Se8S (space group C2) was studied in r2SCAN, where its heat of formation equals 0.01 eV/atom.

Sr3TeO6 (space group P2_1/c, no. 14) was studied in r²SCANh, where its heat of formation equals -2.55 eV/atom.

MgGe2Br6 (space group Pa-3, no. 205) was studied in HSE06, where its heat of formation equals -0.90 eV/atom.

Within r2SCAN, Cu4MgNb2Te8 (space group P-4m2, no. 115) is found to have a heat of formation of -0.33 eV/atom.

Within r²SCAN+rVV10, Ga2GeTe (space group Pmn21) is found to have a heat of formation of -0.18 eV/atom.

Within r²SCAN+D4, TiNbTe3 (space group Cm) (no spin) is found to have a heat of formation of -0.64 eV/atom.

Within r²SCAN+rVV10, NiGa2S4 (space group P-3m1, no. 164) is found to have a heat of formation of -0.75 eV/atom.

Within r2SCAN, Nd2Cd6O9 (space group P-31m, no. 162) is found to have a heat of formation of -1.83 eV/atom.

Within r2SCAN, TlLa2VMo2O12 (space group P4/nbm, no. 125) is found to have a heat of formation of -2.67 eV/atom.

BaNd2MnSeS4 (space group C2/m, no. 12) was studied in r2SCAN, where its heat of formation equals -2.09 eV/atom.

Within r2SCAN, FeCoPt (space group I4mm, no. 107) is found to have a heat of formation of -0.20 eV/atom.

Within PBE0, AcZrNbO6 (space group P2_1/c, no. 14) is found to have a heat of formation of -3.36 eV/atom.

Within optB86b-vdW, Nb3As2Te2 (space group R3m) is found to have a heat of formation of -0.57 eV/atom.

Within r²SCAN+rVV10, K2Ba6Pt3 (space group P-3m1, no. 164) is found to have a heat of formation of -0.54 eV/atom.

Nd2NiPdO5 (space group P2/m) was studied in r2SCAN, where its heat of formation equals -2.42 eV/atom.

CsNbO3 (space group P2_1/c, no. 14) was studied in r2SCAN, where its heat of formation equals -2.73 eV/atom.